When the (010) face of Mn₂B (dimanganese boride) [Fddd, orthorhombic] (3.5 Å thick film) is calculated with r²SCAN, the work function φ is 3.75 eV.
We ran r2SCAN+rVV10 on Al₁₁NaN₁₂ [P1, triclinic] (dopant pair: middle) and found that its total spin moment per cell is 4 μB and its largest on-site spin moment is 0.564 μB.
When the (110) surface of TaRuAu [I4mm] (7.0 Å film) is calculated with HSE (remark: doubtful), the work function φ is 4.86 eV.
When a 2D sheet of SnPbTe₂ [Amm2, orthorhombic] (3 layers thick) is calculated with r2SCAN+rVV10 (remark: doubtful), the valence band maximum below the vacuum level is 3.55 eV.
We ran r2SCAN+D3(BJ) on Ba2Y2Ge2O [I4/mmm] (remark: doubtful: it includes the strain energy of another functional's geometry) and found that its enthalpy of formation is -1.60 eV atom⁻¹.
We ran GGA-PBEsol on the (0001) Al₄Cu₂Fe surface [R3̄m, rhombohedral] (19.7 Å thick film) and found that its net magnetization is 0.07 μ_B/atom.
When the (10-10) surface of Ta2Ni3Zn [P63/mmc] (8.4 Å film) is calculated with HSE, the theoretical E_g is 0.00 eV.
We ran r2SCAN+D3(BJ) on SnBaO₂ [Pmmn, orthorhombic] and found that its enthalpy of formation is -2.16 eV atom⁻¹.
We ran HSE on Cd₂RaAs₂ [P3̄m1, trigonal] and found that its V/N is 28.8 Å³ per atom.
We ran r2SCAN+D3(BJ)-ATM on Ti5P3 [P63/mcm] and found that its density of states within about 0.4 eV of the Fermi energy is 0.787 states/eV per atom.
When AgAuYMg [F4̄3m, cubic] is calculated with HSE, the density of states within about 0.2 eV of the Fermi energy is 0.508 states/eV per atom and the average Fermi velocity is 7.068 10⁵ m/s.
We ran MACE-MPA-0 (machine-learned potential) on Hg4Mg8TeS7Se4 [P3m1] and found that its bulk elastic modulus is 46 GPa.
When PdScLiGe [F4̄3m, cubic] is calculated with PET-OMat-S (machine-learned potential), the enthalpy of formation is -0.76 eV atom⁻¹.
When the (110) Ga₂PdRu surface [Fm3̄m, cubic] (10.7 Å thick film) is calculated with HSEsol, the theoretical E_g is 0.00 eV.
When Pt₇Mg₃ [C2/m, monoclinic] is calculated with GGA-PBEsol, the Debye temperature Θ_D from the average sound velocity is 305.0 K.
We ran LDA on Cu substituting for Pd in Mg2YPd [Cmcm] (1 in 6) (remark: doubtful: it includes the strain energy of another functional's geometry) and found that its ΔE_sub is 1.55 eV.